Formula; Space group; Case; Theory; Remark; Substitution energy [eV]
monoclinic Al5Cu2Ag; Cm; point defect Ga_Al (next to 3 Ag, 5 Al and 5 Cu), sublattice concentration 1/15; LDA; doubtful: it includes the strain energy of another functional's geometry; 0.29
cubic CuRh2Ge; Fm-3m; point defect Fe_Rh, sublattice concentration 1/16; PET-OMat-S (machine-learned potential); -; 1.05
rhombohedral double perovskite TaBiBa2O6; -; point defect Re_Ta, sublattice concentration 1/4; r2SCAN+rVV10; -; 5.86
tetragonal ZnIr3W2; P4/mmm; point defect Cd_Zn, sublattice concentration 1/4; vdW-DF-cx; doubtful: it includes the strain energy of another functional's geometry; 1.09
keithconnite (Pd20Te7); -; point defect Au_Pd (site 3 of 4), sublattice concentration 1/20; r2SCAN+SOC; doubtful: it includes the strain energy of another functional's geometry; 0.57
Ir2Si; Pnma; As substituting for Si, 1 in 8; HSE06; -; 2.01
tetragonal copper aluminum ditelluride; I-42d; point defect Ir_Cu, sublattice concentration 1/8; AM05; doubtful: it includes the strain energy of another functional's geometry; 2.20
monoclinic Mo5W2Nb5; C2/m; point defect Ta_Nb (next to 6 Mo, 6 Nb and 2 W), sublattice concentration 1/15; PET-OMAD-S (machine-learned potential); -; -0.08
triclinic CaHBr2; P-1; point defect I_Br (site 2 of 2), sublattice concentration 1/16; HSE06; -; 0.59
Ca2RhIn3; R-3m; Zr substituting for Ca, 1 in 8; PBEsol; doubtful; 0.83
Mg3CdZn2O6; Pmm2; Cu substituting for Zn (site 1 of 2), 1 in 8; HSE06; -; 2.30
orthorhombic Sn4ZrHf2Au4; Fmm2; point defect In_Sn (site 1 of 2), sublattice concentration 1/12; r2SCAN; -; 0.45
Rb2K2HgP2; R-3m; S substituting for P, 1 in 8; r2SCAN+D3(BJ); -; -0.81
diamond-cubic germanium; -; point defect S_Ge, sublattice concentration 1/54; vdW-DF2; doubtful: it includes the strain energy of another functional's geometry; 0.38
A15 V3Sb; -; point defect Bi_Sb, sublattice concentration 1/8; r2SCAN+D3(BJ)+SOC; -; 1.65
CaF2-type cobalt disilicide; -; point defect W_Si, sublattice concentration 1/16; r2SCAN+SOC; -; 1.00
hcp Ni; P63/mmc; Zn substituting for Ni, 1 in 36; r2SCAN; -; -0.40
Zr5Pb3S; P63/mcm; P substituting for S, 1 in 4; r2SCAN; -; 0.50
monoclinic InBa2Te4; P21/m; point defect Y_Ba (11-fold site), sublattice concentration 1/8; r2SCAN+SOC; doubtful: it includes the strain energy of another functional's geometry; 1.22
AlCoAg2F7 weberite; -; point defect Cl_F (next to 2 Co), sublattice concentration 1/28; r2SCAN+rVV10; doubtful: it includes the strain energy of another functional's geometry; 1.59
L12 MnNi3; Pm-3m; Sc substituting for Ni, 1 in 24; PBEsol; -; -0.17
triclinic Hg4Mg2Se3Te3; P1; point defect Cd_Hg (site 3 of 4), sublattice concentration 1/12; HSE06; doubtful: it includes the strain energy of another functional's geometry; -0.77
trigonal TaTiN; P3m1; point defect C_N, sublattice concentration 1/9; r2SCAN+D3(BJ)-ATM; -; 1.49
trigonal Sn4TiS2Se8; P3m1; point defect P_S (site 2 of 2), sublattice concentration 1/6; r2SCAN+D3(BJ); -; 2.10